First-principles data

formula & symmetry & theory & remark & result \\
\hline
intermetallic Mg2NiGa3 & R-3m, rhombohedral & BEEF-vdW & doubtful: it includes the strain energy of another functional's geometry & formation enthalpy -0.19 eV per atom \\
WCu8 & I4/mmm & DFT-PBEsol & - & average volume per atom 11.9 Å^3/atom \\